First-principles data

We ran LAK on r²SCAN geometries on an O atom (bonded to 2 In and 1 Ga at 1.81 to 2.10 Å) in underdense amorphous InGaZnO₄ of density 4.75 g/cm³ (defect-free, quenched sample 6) (remark: such values missed their lab check; a learned potential made the glass) and found that its electric quadrupole coupling constant C_Q of the O-17 nucleus is 3.97 MHz.